First-principles data

* Ca$_3$AsSb [Pm$\bar{3}$m, #221]: MACE-MPA-0 (machine-learned potential) highest Gamma-point phonon wavenumber of the calculated cell 309.8 cm-1
* AlHg$_2$Pd [Pm, #6]: MACE-MPA-0 (machine-learned potential) highest Gamma-point phonon wavenumber of the calculated cell 271.5 cm-1
* AlN [Fm-3m]: PET-OMAD-S (machine-learned potential) highest Gamma-point phonon wavenumber of the calculated cell 724.9 cm-1
* PZT 50/50 [Imm2, #44]: SevenNet-0 (machine-learned potential) highest Gamma-point phonon wavenumber of the calculated cell 760.4 cm-1, energy relative to the composition-weighted average of PbZrO$_3$ and PbTiO$_3$ in their Amm2 forms 6.898 meV per atom